- Pb₂Pd in I4/mcm, (211) facet, top layer Pd, then Pb: r2SCAN specific surface energy 0.48 J/m²
- C₂₂H₁₈CuN₁₀O₁₄S₄ in P1̄, (11̄0) facet, top layer O, then a half layer of O₂N₂H₂, H, C₂O and N: r²SCAN+rVV10 specific surface energy 0.13 J/m²
- CuSmS₂ in P2₁/c, (102) facet, top layer Cu, then Sm: r2SCAN specific surface energy 0.52 J/m²
- Pt₃Ta in Pmmn, (001) facet, top layer 2 Pt, then TaPt: r2SCAN specific surface energy 1.95 J/m²
- BaPd2Si2 in Cmcm, (001) surface, ending in half a plane of Ba over Si: r2SCAN specific surface energy 0.77 J/m²
- Bi₂CaF₁₂ in P1̄, (010) facet, top layer 2 F, then Bi, 4 F and Ca: r²SCAN+rVV10 specific surface energy 0.30 J/m²
- ZnPrSbO in P4/nmm, (101) facet, top layer Pr, then ZnO: r2SCAN specific surface energy 0.73 J/m²
- VTiO₃ in R3̄, (0001) facet, top layer V, then 3 O: r²SCAN+U specific surface energy 1.45 J/m²
- Al₃Co₂Mn in P4/mmm, (100) facet, top layer a half layer of Al, then MnCo₂: r2SCAN specific surface energy 2.46 J/m²
- ScAuO₂ in R3̄m, (011̄5) facet, top layer a half layer of Au, then O: r2SCAN specific surface energy 1.15 J/m²
- C8H7CoN3O2S2 in P-1, (010) surface, ending in H (out of HN) over H, S, half a plane of C, H (out of CH2), CHO (out of C3HO), 2 C (out of C3HO), N, CH (out of CH2), half a plane of C, H, N (out of HN) and CS: r²SCAN+rVV10 specific surface energy 0.22 J/m²
- ZnInAlO4 in Cmcm, (001) surface, ending in half a plane of In over O: r2SCAN specific surface energy 1.62 J/m²
- Y4ScRh5 in P4/mmm, (110) surface, ending in Y4ScRh5 over Y4ScRh5: r2SCAN specific surface energy 1.42 J/m²
- Ba₄MgC₄N₈F₂ in P2₁/c, (010) facet, top layer a half layer of N, then 2 Ba: r2SCAN specific surface energy 0.67 J/m²
- CuWO4 in P-1, (221) surface, ending in 2 O over CuO: r2SCAN specific surface energy 0.44 J/m²
- Ba2FeTaO6 in Fm-3m, (110) surface, ending in half a plane of O over Ba2FeTaO2: r²SCAN+U specific surface energy 1.24 J/m²
- CrZnF₆ in R3̄, (011̄2) facet, top layer F, then 2 F: r²SCAN+U specific surface energy 0.29 J/m²
- TlZnCe in P6₃/mmc, (101̄0) facet, top layer ZnTl, then 2 Ce: r2SCAN specific surface energy 1.30 J/m²
- Nb₅SnSe₈ in C2/m, (313̄) facet, top layer Nb (out of NbSe₂), then Se, Se, 2 Se (out of NbSe₂) and SnNb₃: r2SCAN specific surface energy 0.64 J/m²
- RuAl2 in Fddd, (111) surface, ending in Al over Al and Ru: r2SCAN specific surface energy 2.22 J/m²
- Al₂Zn₉Ca₃ in Immm, (001) facet, top layer Ca, then 2 Zn: r2SCAN specific surface energy 0.98 J/m²
- InCu₂Gd₂ in P4/mbm, (201) facet, top layer Cu, then Gd: r2SCAN specific surface energy 1.09 J/m²
- Pb₃O₄ (red lead) in Pbam, (110) facet, top layer O, then 2 Pb: r2SCAN specific surface energy 0.22 J/m²
- Sn₂Cu₂Sm in P4/nmm, (100) facet, top layer Sn2Cu2Sm, then Sn2Cu2Sm: r2SCAN specific surface energy 1.00 J/m²